[DFT-LDA] GaSe, Se_Ga[0] center in a sheet, 64-atom host supercell (remark: doubtful): ionization potential = 5.6 eV
[GGA-PBE] Fe, (111) film, t ≈ 10 Å, outermost Fe atoms replaced with Ru: density of states within about 0.2 eV of the Fermi level = 1.105 states/eV per atom, spin polarisation near the Fermi level = 16.65 %, largest spin moment on one atom = 1.770 μB
[PBE+D3(BJ)] GaAl₂P₂As (112̄0) (P3m1), 3.9 Å thick film (remark: doubtful: it includes the strain energy of another functional's geometry): surface energy = 0.9 J/m²
[rigid-ion Morse (force field)] TiGeO₄ (Cmmm): volume = 10 Å³ per atom
[r²SCAN] tetragonal LaC₂ (110), 5.5 Å thick film: work function = 2.1 eV
[GGA-PBEsol] Si₅C₂Ge₃ (Cm): shortest distance between two atoms = 1.919 Å
[revPBE+D3(BJ)] Al5As4Sb (R3m), (11-20) surface, 4.1 Å film: ionization potential = 5.6 eV
[GGA-PBE] SiGe3C4 (P-43m): static permittivity = 11